Simulation summary

formula & symmetry & method & result \\
\hline
MgSiF6 & Fm-3m, #225 & DFT-HSE06 & theoretical band gap 10.02 eV \\
CrSrSb & Pnma, #62 & DFT-r2SCAN & volume 27.1 Å³ per atom \\
Nb2BaP2 & I4/mmm, #139 & DFT-r2SCAN & formation energy -1.01 eV per atom \\
Mo2Al3Si & C2 & DFT-r2SCAN & shear modulus 90 GPa; Young's modulus 231 GPa \\